DFT results

| Formula | Case | Functional | Remark | Electronic reaction energy [eV] | Reaction free energy with each gas at 1 bar (200 °C) [eV] | Reaction free energy with each gas at 1 bar (300 °C) [eV] | Reaction free energy with each gas at 1 bar (400 °C) [eV] |
|---|---|---|---|---|---|---|---|
| the reaction RuCl4(g) + 2/3 Al(CH3)3(g) → Ru(s) + 2/3 AlCl3(g) + 2 CH3Cl(g) | - | rev-vdW-DF2 | this method missed its lab check, putting depositions too far uphill | -3.57 | -3.91 | -3.99 | -4.06 |
| the reaction MoH2Cp2(g) + 7 CH3OH(g) → Mo(s) + 7 CO(g) + 10 CH4(g) | - | optB88-vdW//rev-vdW-DF2 | this method missed its lab check, putting depositions too far uphill | -1.41 | -8.27 | -9.52 | -10.76 |
| reaction Rh(hfac)(CO)2(g) + 8/7 (CH3)3CNH2(g) → Rh(s) + 45/14 C2H2(g) + 8/7 HCN(g) + 4 CO(g) + 6 HF(g) | hfac: hexafluoroacetylacetonate | r2SCAN+rVV10//rev-vdW-DF2 | this method missed its lab check, putting depositions too far uphill | 13.40 | 3.37 | 1.49 | -0.39 |